{"compound": "α-Al2O3", "space_group": "R-3c", "system": "Hf on Al's site next to Mg on Al's site, in its lowest form at each charge", "method": "r²SCAN", "remark": "not checked against measurements", "relaxation volume ΔV_rel of the 0 charge state [Å3]": 14.0, "rate of change of formation energy with (001) in-plane biaxial tensile strain at charge 0 [meV/%]": -373, "dE_f/dε for uniaxial stress ∥ [100] (ε > 0 in tension, q = 0, min. over orientations) [meV/%]": -140, "strain derivative of the defect formation energy for uniaxial stress along [100] (tensile strain positive), charge state 0, maximum over defect orientations [meV/%]": -124}
{"compound": "GaN", "system": "K-for-Ga substitution, charge -1, spin 1/2, about Cs symmetry, nucleus: Ga with 4 N at 1.93 to 1.94 Å, 1.94 Å from the atom with the most spin, mean of 2 alike", "method": "r2SCAN on HSE06 geometries", "⁶⁹Ga quadrupolar coupling constant CQ [MHz]": 15.3, "Voronoi spin population of the atom [electrons]": -0.009}
{"compound": "H3PO4-assisted hydrolysis of the Si-O bond of Si(C6H5)(OH)2-OSiH3 in water (cluster model of a low-k film or silane monolayer)", "system": "plus 3 explicit H2O, etchant conc. 1 M, proceeding associatively", "method": "B3LYP-D4/C-PCM", "remark": "this method missed its lab check", "Gibbs free energy at 25 °C of the upper point relative to the lower point (points taken from the ωB97M-V barrier) [kJ mol⁻¹]": 86.8}
{"compound": "elementary step CH3N(CH3)CH2CH2NCH2* + * → CH3N(CH3)CH2CH2NCH* + H* on Ni2Al3(10-11) with Al termination", "method": "rev-vdW-DF2", "remark": "not checked against measurements", "reaction energy at infinite separation of the adsorbed species [eV]": -0.22}
{"compound": "CH3 on Si-terminated C54 TiSi2(111) with a preadsorbed titanium density of 17.6 × 10¹⁴ atoms/cm²", "system": "slab cell with a surface area of 1.36 nm²", "method": "rev-vdW-DF2", "remark": "the program warned about an electronic state", "shortest C–Ti bond length between adsorbate and surface [Å]": 2.17, "longest C-H bond length in the adsorbate [Å]": 1.12}
{"compound": "the reaction CH3CH2OH* → CH2CH2OH* + H* on Ru(0001) precovered with 9.8 O per nm²", "system": "1.02 nm² cell", "method": "harmonic transition-state theory on r2SCAN+rVV10//rev-vdW-DF2", "remark": "the same calculation in rev-vdW-DF2 missed its lab check on clean surfaces' barriers", "log10 of the rate constant of the forward reaction in s⁻¹ at 200 °C": 2.9, "log10 of the rate constant of the forward reaction in s⁻¹ at 300 °C": 4.4, "log10 of the rate constant of the forward reaction in s⁻¹ at 400 °C": 5.5, "log10 of the site-normalized backward rate constant in s⁻¹ at unit coverages, 300 °C": 9.9}
{"compound": "Ni3Si", "space_group": "Pm-3m, cubic", "system": "interstitial P, p(PH3) = p(H2) = 1 bar, assuming no compound formation", "method": "r2SCAN+rVV10 on rescaled r2SCAN geometries", "remark": "not checked against measurements; the small cell strains the interstitial, raising its energy", "log₁₀ solubility of P (P/host atomic ratio) at 100 °C": -37.1, "log₁₀ solubility of P (P/host atomic ratio) at 400 °C": -20.0, "log₁₀ solubility of P (P/host atomic ratio) at 800 °C": -11.9}
{"compound": "ZrAl3", "space_group": "I4/mmm, tetragonal", "system": "DO₂₃, stretched along [110] with transverse and shear stresses relaxed", "method": "RPBE", "true stress at 15% elongation [GPa]": 15.4, "true stress at 17.5% elongation [GPa]": 15.7, "true stress at 20% elongation [GPa]": 15.4}
{"compound": "isolated Pd atom adsorbed at the B-type ledge of Pt(111) (triangular microfacet geometry)", "method": "transition-state theory on r2SCAN+rVV10 with PBEsol's prefactor", "remark": "this method missed its lab check on barriers; the slab's magnetism may be an artefact", "step-down hop rate per path at 25 °C [s⁻¹]": 18, "step-down hop rate per path at 100 °C [s⁻¹]": 3100, "step-down hop rate per path at 250 °C [s⁻¹]": 1.1e+06, "step-down hop rate per path at 400 °C [s⁻¹]": 2.8e+07}
{"compound": "Ga3AlP4", "space_group": "P-43m", "system": "Ru on Al's site, an ordered alloy", "method": "r2SCAN with HSE06 band edges", "remark": "such peaks were too low in GaN", "vertical emission energy for radiative electron capture by the +1 state [eV]": 0.96}
{"compound": "gas-phase dissociative electron attachment e⁻ + VEt3(OH) → VEt2(OH)⁻ (rearranged) + C2H5", "method": "r2SCAN-D4//ωB97X-D3(BJ)", "remark": "not checked against measurements", "thermodynamic threshold energy at 0 K [eV]": 1.35}
{"compound": "amorphous 3:1:1 indium-gallium-zinc oxide", "system": "In atom (bonded to 5 O; to 6 O without the defect; 2.23 Å from the defect) at an O vacancy (charge +2; the missing O was bonded to 3 In and 1 Zn; nearest metals In at 2.2 Å, In at 2.4 Å, Zn at 2.7 Å, In at 2.7 Å and Zn at 2.9 Å)", "method": "r²SCAN", "remark": "such values missed their lab check, which had only other elements; a learned potential made the glass", "nuclear quadrupole interaction constant C_Q(¹¹⁵In) [MHz]": 214, "asymmetry parameter η of the electric field gradient tensor": 0.35}